Calculated properties

DFT-HSE06 gives Zn-site Fe in ZnSe (energetically preferred configuration in each charge state) (remark: a doubtful electronic state; it may have changed its form; not checked against measurements) a (+1/0) charge transition level above the VBM at +2% biaxial strain in the (001) plane of 0.216 eV.